Calculated properties

RPBE//rev-vdW-DF2 run on reaction cyclo[C(CH2CH3)(O)CHCHCHCHCH]* → PhEt* + O* on Ru(0001), PhEt: ethylbenzene (remark: not checked against measurements) finished: reaction energy with each species adsorbed separately = -1.20 eV
RPBE//rev-vdW-DF2 run on conversion of adsorbed CH3CCHC(CH)O and adsorbed oxygen into adsorbed CH3CCHC(C)O and adsorbed OH on Mo(321) (remark: not checked against measurements) finished: reaction energy with each species adsorbed separately = -0.15 eV